Calculated properties

DD-PBE0 on HSE06 geometries run on cubic O3Y2 (Ia-3), Ca(Y)–Ge(Y) pair, charge +2, spin 1, on the Y site with 6 O at a mean 2.28 Å and the Y site with 6 O at a mean 2.28 Å, about C1 symmetry, nucleus: Y with 6 O at 2.20 to 2.46 Å, 4.7 Å from the atom with the most spin (remark: the isotropic part lacks core polarization) finished: A_iso(⁸⁹Y) = 4.20 MHz, Y-89 axial HFCC b (A∥ = a_iso + 2b) = 0.08 MHz